Simulation summary

ideal β-cristobalite SiO2 by r2SCAN meta-GGA => E above hull 25 meV/atom, crystal binding energy relative to isolated atoms 6.45 eV per atom, density 1.97 g cm⁻³ [measured: density 2.2 g/cm³ (β-cristobalite (high), high-temperature phase); SiO2 (α-tridymite): cohesive energy 6.3675 eV per atom (0 K)]